Calculated properties

Crystal; Space group; Method; Remark; Energy of mixing from WAlBi and WAlSb in the I4mm structure [meV/atom]
W2Al2BiSb; #38; AM05; doubtful: it includes the strain energy of another functional's geometry; 12.74